## PbZnK$_2$ (Cmcm), carriers: electrons
a thermal average over PBEsol's bands (fitted to HSE06's, with spin-orbit coupling) results
conductivity effective mass of electrons: 0.58 mₑ